clean Ta(110) single-crystal surface, ordered monolayer of the amine C12H27N (R-NH2 → RNH2*, R = dodecyl), 4.35 molecules per nm², 1 per cell; optB88-vdW on rev-vdW-DF2 geometries (remark: not checked against measurements); SAM formation energy per molecule vs the unfunctionalized surface and gas-phase precursor (negative if exothermic) -2.29 eV
gaseous Sb(NEtMe)2(OH), name: bis(ethylmethylamido)(hydroxo)antimony; ωB97M-V without VV10//ωB97X-D3(BJ); μ_tot 1.88 D
In-Ga-O in the amorphous phase (In:Ga at. ratio 2:1), O atom (bonded to 3 In and 1 Ga; 2.72 Å from the defect) at interstitial H (charge -1; as H on metal; nearest metals Ga at 1.6 Å, In at 2.1 Å, Ga at 3.0 Å, Ga at 3.1 Å and Ga at 3.4 Å); r2SCAN (remark: such values missed their lab check; a learned potential made the glass; usually not the lowest form at this charge; the sign means little, as η is near 1); electric quadrupole coupling constant C_Q of the O-17 nucleus 1.87 MHz; electric-field-gradient (EFG) asymmetry η 0.93
Os2Al3 (I4/mmm), free-standing 2.12 nm thick (001) film, 15 atomic layers, both faces Al-terminated and cut 1.26 Å above the next Os layer, 300 K, current along [110]; PBEsol + non-self-consistent spin-orbit coupling on rescaled r²SCAN geometries (remark: not checked against measurements); ballistic electrical conductance per unit transverse length 14.1 G₀/nm; area-specific ballistic conductance G_bal/A 0.514 ×10¹⁵ S/m²; ballistic conductance per unit area relative to bulk 0.928; σ/σ_bulk in the constant relaxation time approximation with τ = τ_bulk 1.13
OH-terminated α-cristobalite SiO2(101) with 4.9 single Si-OH groups per nm², band of the bend of OH bonded to Si (mixed with the bend of OH bonded to Ru and Si; the higher in wavenumber of 2 such; one mode per cell) at the reacting site after the step O-Ru(C5H5)* + H2O → O-Ru(OH)* + CpH (earlier: RuCp2 binds at O-H and loses Cp as CpH), 1.6 nm² cell; r²SCAN+rVV10 (remark: not checked against measurements; the product may have lower forms); IR intensity per cell with the field normal to the surface 95 km/mol
In-Ga-Zn oxide (amorphous, 3:2:1 metal atomic ratio), Ga atom (bonded to 4 O; 3.25 Å from the defect) at an O vacancy holding one H (charge -1; as H on metal; the missing O was bonded to 2 In and 1 Ga; nearest metals In at 1.9 Å, In at 2.1 Å, Ga at 2.4 Å, Ga at 3.3 Å and Ga at 3.4 Å); LAK on r²SCAN geometries (remark: such values missed their lab check; a learned potential made the glass; it may ionize in a larger cell; metals trap two of the electrons, and in HSE06 such forms are almost never as stable as charge +1); ⁷¹Ga quadrupole coupling constant (C_Q) -19.9 MHz
hydroxylated w-ZnO(0001) with a bridging OH coverage of 5.6 nm⁻², surface O atom (bonded to 3 Zn, and to Sn of the adsorbate; level with the adsorbate-free surface's top heavy atom) beside the adsorbed product of the step O-H* + SnMe4 → O-SnMe3* + CH4, coverage 0.92 per nm²; r²SCAN ΔSCF on r²SCAN+rVV10 geometries (remark: its lab check passed, but had no case like this; the slab has an unscreened polarization field; the product may have lower forms); final-state (screening) contribution to the O 1s binding energy shift from the substrate line 0.00 eV
Ti60Al15C25 in the amorphous state, melt-quenched, atoms at rest; r²SCAN + Kubo-Greenwood on PBEsol geometries (remark: this method missed its lab check on glasses; some light atoms bonded to each other; a learned potential made the glass); electrical resistivity in the T → 0 limit 219 micro-ohm cm
gaseous Mg(EtCp)(NH2), name: amido(ethylcyclopentadienyl)magnesium; binary-encounter-Bethe (BEB) theory on Hartree-Fock orbitals with an ωB97M-V threshold (remark: not checked against measurements); electron-impact ionisation rate coefficient for Maxwellian electrons at kT = 2 eV 9.4e-16 m³/s; electron-impact ionisation rate coefficient for Maxwellian electrons at kT = 3 eV 5.9e-15 m³/s; electron-impact ionisation rate coefficient for Maxwellian electrons at kT = 5 eV 3.2e-14 m³/s; electron-impact ionisation rate coefficient for Maxwellian electrons at kT = 10 eV 1.5e-13 m³/s
In-Ga-Zn oxide (amorphous, 1:1:2 metal atomic ratio), O atom (of a hydroxyl; neighbours Zn at 2.04 Å (which has 5 O), Ga at 2.10 Å (5 O), Zn at 2.15 Å (5 O); H at 0.973 Å; 0.97 Å from the defect) at interstitial H (charge -1; as a hydroxyl; nearest metals Zn at 2.5 Å, Ga at 2.5 Å, Zn at 2.6 Å, Ga at 2.7 Å and Zn at 2.8 Å); r²SCAN ΔSCF (remark: a learned potential made the glass; metals trap two of the electrons, and in HSE06 such forms are almost never as stable as charge +1; includes a lasting rearrangement of the glass; without the cell's charged background, about 0.2 eV higher per unit of positive charge); O 1s chemical shift in binding energy, referenced to the average of all O sites in the defect-free film 0.61 eV
diamond cubic Si (Fd-3m), Ga on Si's site next to Se on Si's site, charge 0, spin 1/2, about C3v symmetry, nucleus: Si with 4 Si at 2.35 to 2.36 Å, 3.86 Å from the atom with the most spin, mean of 3 alike; HSE06 (remark: probably depends on the cell's size); Voronoi spin population of the atom 0.009 electrons; PAW-sphere s spin population of the atom 0.001 electrons; l = 1 component of the spin population in the atom's PAW sphere 0.001 electrons
a-HfO2 surface at a coverage of 6.7 OH/nm², band of the O-H stretch of weakly hydrogen-bonded OH bonded to two Hf (one mode per cell) at the reacting site after the step O-H* + SiMe3(NMe2) → O-SiMe3* + HNMe2, 1.2 nm² cell; PBEsol (remark: not checked against measurements; one small patch, and a learned potential made the glass; the product may have lower forms; rough, from few k-points); IR band intensity per simulation cell (sum over both field directions parallel to the surface) 67 km/mol